When an Ni atom inserted into amorphous CaMgSi2O6 (charge +2, Fermi level at mid-gap, mean over cells' lowest sites) is calculated with HSE06 on r2SCAN geometries (remark: not checked against measurements; a learned potential made the glass), the solution energy (against a free Ni atom) is -3.10 eV.
We ran r2SCAN+rVV10 on a free-standing (001)-cut membrane of rutile-structured TiO2 (P42/mnm) comprising 5 cationic layers (bare) (remark: not checked against measurements; the k-mesh can miss a band edge) and found that its electron affinity (from the bulk band edge, mean of both faces) is 3.45 eV.
When an O atom (bonded to 2 Ga and 1 Zn; 2.74 Å from the defect) at interstitial H (charge -1; as a hydroxyl; nearest metals Zn at 2.5 Å, In at 2.8 Å, Ga at 2.9 Å, In at 2.9 Å and Ga at 3.5 Å) in amorphous InGaZnO4 with a low mass density of 4.75 g cm⁻³ is calculated with HSE06 on r2SCAN geometries (remark: such values missed their lab check; a learned potential made the glass; it may ionize in a larger cell; metals trap two of the electrons, and in HSE06 such forms are almost never as stable as charge +1; includes a lasting rearrangement of the glass), the quadrupole coupling C_Q of ¹⁷O is 5.59 MHz.
We ran DFT-PBEsol on a single Hf adatom on D022-Al3Hf(001) with Al termination (top atoms shifted to the lowest form found in the cut's own cell) (remark: not checked against measurements; its lowest form is Hf on Al's site plus Al adatom) and found that its effective formation energy (against the bulk, stoichiometric crystal at 300 °C) is 1.04 eV.
We ran scalar-relativistic LDA on the Na + Al system (two neutral atoms in free space) (lowest electronic state found, relative to the separate atoms) (remark: not checked against measurements) and found that its interaction energy (2.4 Å apart) is -0.380 eV and its interaction energy (2.6 Å apart) is -0.736 eV.
When the aqueous cleavage of the Si-C bond of Si(OH)3-CH2SiH3 (a cluster model of SiC or SiCO) by HF (no further explicit waters, etchant at 1 mol/L, associative path) is calculated with ωB97M-V/SMD//B3LYP-D4 (remark: this method missed its lab check), the electronic energy of the reactant complex relative to the separated reactants is -30.0 kJ/mol, the electronic energy of the first transition state relative to the separated reactants (Si-F forms and H transfer) is 52.3 kJ/mol, the electronic energy of the intermediate relative to the separated reactants (adduct) is 1.7 kJ/mol, the electronic energy of the second transition state relative to the separated reactants (Si-C breaks and H transfer) is 117.8 kJ/mol and the electronic energy of the product complex relative to the separated reactants is -137.2 kJ/mol.
We ran r2SCAN+rVV10 on r2SCAN geometries on an interstitial Ru impurity in hydrogenated silicon carbonitride dielectric (amorphous SiCN:H, [H] = 39 at.%) (charge +3, Fermi level at mid-gap, mean over cells' lowest sites) (remark: not checked against measurements; the glass is a bond-switching model; charge or spin leaves the guest in some cells; an electronic state is unsure; the glass settled further in some cells) and found that its solution energy (against bulk Ru) is 7.76 eV and its solution energy (against a free Ru atom) is 1.08 eV.
We ran transition-state theory on ωB97M-V//r2SCAN+rVV10 on the reaction SiH2Cl2(g) → SiH2Cl* + Cl* (dissociative adsorption) at the two atoms of one dimer (bare Si and bare Si) on hydrogen-covered Si0.75Ge0.25 (001) surface with 2×1 periodicity, apart from the reaction site, with in-plane lattice constrained to silicon (ε = −1.0%) (2.36 nm² cell) (remark: r2SCAN+rVV10 missed its lab check on barriers; one random arrangement of the alloy) and found that its log10 of the rate constant of crossing the barrier in s⁻¹ (from the adsorbed state, 800 °C) is 11.2 and its log10 of the rate constant of crossing the barrier in s⁻¹ (from the adsorbed state, 1000 °C) is 11.3.